DFT results

Q: What does SCAN give for tetragonal ordered Mg$_{0.5}$Zn$_{0.5}$Te (P$\bar{4}$m2) (remark: doubtful: it includes the strain energy of another functional's geometry)?
A: The enthalpy of mixing ΔH$_{mix}$ from the F$\bar{4}$3m end members ZnTe and MgTe is 20.98 meV/atom.

Q: What does PET-OMat-S+D3(BJ) (machine-learned potential) give for cubic ordered Mg$_{0.75}$Zn$_{0.25}$Te (P$\bar{4}$3m)?
A: The enthalpy of mixing ΔH$_{mix}$ from the F$\bar{4}$3m end members ZnTe and MgTe is 12.32 meV/atom.